Computed values

| crystal | system | method | remark | result |
|---|---|---|---|---|
| β-Si<sub>3</sub>N<sub>4</sub>(0001) termination carrying 6.0 NH<sub>2</sub> + 6.0 NH per nm² | Ru atom (in C7H9Ru; bonded to 5 C, and to 2 N of the surface) of the adsorbed product of the step N-H* + Ru(EtCp)2 → N-Ru(EtCp)* + EtCpH, coverage 0.67 per nm² | r²SCAN+rVV10 | the product may have lower forms | shortest Ru–C bond length 2.09 angstrom; largest bond length d(Ru–C) 2.21 angstrom; minimum Ru–N bond distance to the substrate 1.94 angstrom; length of the longest bond from ruthenium to surface nitrogen 2.51 angstrom; perpendicular height above the outermost heavy atom of the adsorbate-free substrate 1.3 angstrom |
| wet-etch step in which aqueous F⁻ breaks the Si-N bond of the SiCN cluster model Si(CH<sub>3</sub>)<sub>2</sub>(NH<sub>2</sub>)-NHSiH<sub>3</sub> | 3 further explicit waters, etchant at 1 mol/L, associative path | B3LYP-D4/C-PCM | this method missed its lab check; ωB97M-V's Si-N barriers are far below those from measured etch rates | ΔG at 25 °C from the lower to the upper of the two points defining the ωB97M-V barrier 110.4 kJ/mol |